crystal & symmetry & case & theory & remark & result \\
\hline
CuAl2 intermetallic & I4/mcm, #140 & point defect Fe_Al & DFT-r2SCAN & - & Fe Bader charge -0.15 e; μ(Fe) 2.86 μB; Ω_rel -4.0 Å^3; shortest iron-aluminum distance 2.56 Å; shortest iron-copper distance 2.62 Å \\
single Fe adatom on a free-standing pristine 1T-PtS2 monolayer & - & at its final position after adsorption & r²SCAN+rVV10 & - & net Bader charge of Fe 0.86 e; r_min(Fe–S) 2.24 Å \\
InAs (indium arsenide) & F-43m, #216 & Fe solute atom at an In lattice site, coherent TB on (111),, rotation twin, q = 0 & DFT-r2SCAN & - & Q_Bader(Fe), site nearest the fault plane 0.87 e; distance between iron and its closest atom, for Fe on the site nearest the fault plane 2.465 Å; iron Bader net charge away from the fault (bulk-like site) 0.87 e; shortest interatomic distance to Fe at a site far from the fault 2.462 Å; defect relaxation volume away from the fault, in the bulk-like region -14.3 Å^3 \\
one Fe atom on a substrate-free 1H-MoSe2 single layer with an isolated Se vacancy in the upper atomic plane of Se & - & adsorbed from below & r²SCAN+rVV10 & - & net Bader charge of Fe 0.68 e; Hirshfeld moment on Fe 2.89 μB; net spin magnetization 2 μB; r_min(Fe–Se) 2.31 Å; r_min(Fe–Mo) 2.64 Å \\
bare Cu(111) & - & Fe atom (in C4FeO4; bonded to 4 C, and to 3 Cu of the surface) of reacted Fe(CO)5 (split into C4FeO4 (on Cu) and CO (on Cu)), coverage 1.14 per nm² & r²SCAN on r²SCAN+rVV10 geometries & other products may be lower & ground-state q_Bader(Fe) 0.60 e; Bader charge on Fe in the core-hole state, including the charge of the hole 0.49 e; increase in the adsorbate's Bader electron population with the core hole (an overestimate of the charge transfer) 0.91 \\
Al3Sc intermetallic & Pm-3m, #221 & Fe_Sc at the (111) APB, 1/2[1-10] translation across the fault plane & DFT-r2SCAN & - & Q_Bader(Fe), site nearest the fault plane -0.55 e; distance between iron and its closest atom, for Fe on the site nearest the fault plane 2.633 Å; iron Bader net charge away from the fault (bulk-like site) -0.30 e; shortest interatomic distance to Fe at a site far from the fault 2.809 Å; defect relaxation volume away from the fault, in the bulk-like region -8.8 Å^3 \\
Ir & Fm-3m & Fe migration by the vacancy mechanism, on Ir's site, paired with a vacancy of Ir & DFT-r2SCAN & - & Bader atomic charge of iron in the transition-state configuration 0.81 e; μ(Fe) at the transition state 2.99 μB; saddle-point relaxation volume -4.0 Å^3; minimum Fe-Ir distance at the transition state 2.37 Å \\
Co & P6_3/mmc, #194 & cleavage fracture on a (0001) plane decorated with Fe_Co substitutional defects, Fe at the cleaved surface after relaxation, Fe areal density 4.78 nm⁻², i.e. 1 per 4 in-plane primitive cells, uncharged cell, interlayer spacing 1.98 Å at the cut & DFT-PBEsol & - & Fe Bader charge 0.20 e; shortest iron-cobalt distance 2.458 Å; height h_Fe above the highest host surface atom 0.06 Å; μ(Fe) 2.65 μB \\
one Fe atom on free-standing graphene with a divacancy whose 4 rim atoms each carry one H & - & where it lands & r²SCAN+rVV10 & - & net Bader charge of Fe 0.85 e; Hirshfeld moment on Fe 1.99 μB; net spin magnetization 2 μB; r_min(Fe–H) 1.74 Å; r_min(Fe–C) 1.95 Å \\
NiSi (nickel silicide) & Pnma, #62 & Fe_i diffusion, b is the shortest and c the longest lattice vector & DFT-r2SCAN & - & Bader charge on Fe in the most stable configuration -0.18 e; Fe magnetic moment in the lowest-energy configuration 1.26 μB; defect-induced volume change upon relaxation, lowest-energy state 13.1 Å^3; shortest Fe-Si distance in the lowest-energy state 2.29 Å; shortest Fe-Ni distance in the lowest-energy state 2.47 Å \\
NiAl & Pm-3m & Fe on Ni's site & DFT-r2SCAN & - & Fe Bader charge -2.18 e; μ(Fe) 1.44 μB; Ω_rel 0.7 Å^3; shortest iron-aluminum distance 2.47 Å; shortest iron-nickel distance 2.88 Å \\
one Fe atom on free-standing monolayer h-BN with a four-atom hole (one N and its three neighbours) whose 6 rim atoms are replaced by O & - & where it lands & r²SCAN+rVV10 & - & net Bader charge of Fe 0.22 e; Hirshfeld moment on Fe 3.95 μB; net spin magnetization 4 μB; r_min(Fe–O) 2.11 Å; r_min(Fe–B) 2.47 Å \\
single Fe adatom on a free-standing pristine 1T-HfSe2 monolayer & - & at its final position after adsorption & r²SCAN+rVV10 & - & net Bader charge of Fe 0.42 e; Hirshfeld moment on Fe 2.62 μB; net spin magnetization 2 μB; r_min(Fe–Se) 2.33 Å; r_min(Fe–Hf) 2.85 Å \\
one Fe atom on a substrate-free 1H-WSe2 single layer with an isolated Se vacancy in the upper atomic plane of Se & - & landing site when arriving from above & r²SCAN+rVV10 & - & net Bader charge of Fe 0.35 e; Hirshfeld moment on Fe 3.28 μB; net spin magnetization 4 μB; r_min(Fe–W) 2.55 Å \\
RuAl intermetallic & Pm-3m, #221 & iron diffusion via vacancies, substitutional on the Al site, paired with V_Al & DFT-r2SCAN & - & Bader charge on Fe in the most stable configuration 0.52 e; Fe magnetic moment in the lowest-energy configuration 2.80 μB; defect-induced volume change upon relaxation, lowest-energy state -1.7 Å^3; shortest Fe-Ru distance in the lowest-energy state 2.53 Å; shortest Fe-Al distance in the lowest-energy state 2.98 Å \\
one Fe atom on free-standing monolayer 1H-MoS2 with one Mo vacancy & - & where it lands & r²SCAN+rVV10 & - & net Bader charge of Fe 0.94 e; Hirshfeld moment on Fe 2.24 μB; net spin magnetization 2 μB; r_min(Fe–S) 2.28 Å; r_min(Fe–Mo) 3.01 Å \\
TiN (titanium nitride) & Fm-3m, #225 & Fe_i diffusion & DFT-r2SCAN & - & Bader charge on Fe in the most stable configuration 0.40 e; Fe magnetic moment in the lowest-energy configuration 0.0 μB; defect-induced volume change upon relaxation, lowest-energy state 15.6 Å^3; shortest Fe-N distance in the lowest-energy state 1.92 Å; shortest Fe-Ti distance in the lowest-energy state 2.13 Å \\
Fe interstitial in a-SiO2 & - & +1 charge state, average over supercells & DFT-r2SCAN & a learned potential made the glass & Bader charge of Fe in the initial state of the migration 0.86 e; total magnetic moment in the initial state of migration 3 μB; distance from Fe to its nearest atom at the start of migration 2.06 Å; initial-state strain energy of the glass matrix for migration 0.58 eV \\
TiAl3 & I4/mmm & Fe migration by the vacancy mechanism, on Al's site, paired with a vacancy of Al & DFT-r2SCAN & - & Bader atomic charge of iron in the transition-state configuration -0.76 e; μ(Fe) at the transition state 2.79 μB; saddle-point relaxation volume -4.0 Å^3; minimum Fe-Al distance at the transition state 2.63 Å; minimum Fe-Ti distance at the transition state 2.76 Å \\
Fe single atom on pristine 1H-phase MoTe2 monolayer, free-standing & - & at its final position after adsorption & r²SCAN+rVV10 & - & net Bader charge of Fe 0.35 e; Hirshfeld moment on Fe 3.25 μB; net spin magnetization 4 μB; r_min(Fe–Te) 2.58 Å \\
Pt & Fm-3m & Fe on Pt's site at the top of the slip by 1/6[11-2] on (111) & DFT-r2SCAN & this method probably overstates the magnetism & Q_Bader(Fe), site nearest the fault plane 1.06 e; distance between iron and its closest atom, for Fe on the site nearest the fault plane 2.72 Å; iron Bader net charge away from the fault (bulk-like site) 1.06 e; shortest interatomic distance to Fe at a site far from the fault 2.732 Å; defect relaxation volume away from the fault, in the bulk-like region -2.2 Å^3 \\